Computed values

Q: What does LAK give for beta-MgPd3 (Pm-3m) (r2SCAN structure)?
A: The ⟨v_F⟩ is 6.56 ×10⁵ m/s.

Task: estimate the r2SCAN + spin-orbit coupling result for KRh2As2 (I4/mmm) (at the r2SCAN equilibrium geometry).
Answer: ⟨v_F⟩ 5.80 ×10⁵ m/s

Q: What does PBEsol give for LaRu2Al2B (P4/mmm) (at the r2SCAN equilibrium geometry)?
A: The ⟨v_F⟩ is 4.40 ×10⁵ m/s.

Task: estimate the r2SCAN result for W3CoB3 (Cmcm) (r2SCAN structure, axes a < b < c).
Answer: ⟨v_F⟩ 3.56 ×10⁵ m/s

Q: What does PBEsol give for Nb3Be2 (P4/mbm) (r2SCAN structure)?
A: The ⟨v_F⟩ is 3.60 ×10⁵ m/s.

Task: estimate the r2SCAN result for cubic perovskite BaNbO3 (at the r2SCAN equilibrium geometry).
Answer: ⟨v_F⟩ 6.81 ×10⁵ m/s

Q: What does HSE06 give for Mo2RuB2 (Pnnm) (r2SCAN-optimized geometry with lattice parameters c < a < b)?
A: The ⟨v_F⟩ is 3.94 ×10⁵ m/s.

Q: What does PBEsol give for MgGa (I41/a) (at the r2SCAN equilibrium geometry)?
A: The ⟨v_F⟩ is 8.15 ×10⁵ m/s.